First-principles data

At the r²SCAN+rVV10 level, F5 O2 Zr1 [Cmmm, no. 65] shows an opposite-spin valence band edge below the VBM of 0.05 eV and an onset of opposite-spin states above the bottom of the conduction band of 1.13 eV.